First-principles data

With SCAN+rVV10, we obtain for Ce2Co2SnGeH2 [No. 99] a density of states within about 0.2 eV of the Fermi energy of 0.949 states/eV per atom.